compound & case & theory & remark & principal component of A(¹⁷⁷Hf) with the smallest absolute value [MHz] & ¹⁷⁷Hf A-tensor eigenvalue of intermediate magnitude [MHz] & ¹⁷⁷Hf principal hyperfine coupling constant (largest in magnitude) [MHz] \\
\hline
baddeleyite-type HfO2 & Ti_i center, charge +1, spin 1/2, about Ci symmetry, nucleus: Hf with 7 O at 2.03 to 2.24 Å, 3.3 Å from the atom with the most spin, mean of 2 alike & hybrid DFT (HSE06) & hardly checked against measurements for such a metal; the isotropic part lacks core polarization & 2.21 & 2.37 & 2.79 \\